{"compound": "a 2-atom Ta cluster on Si(100)-(2×1), with one H on each dimer atom", "system": "lowest form found, including any reaction with the surface", "method": "DFT (PBEsol)", "remark": "the same calculation in r2SCAN+rVV10 missed its lab check; an atom lies within the surface; includes the cost of raising sunken adatoms to the surface; it reacts with the surface, and a lower structure may well be missing", "binding energy per atom against isolated adatoms (positive if bound) [eV]": 0.44}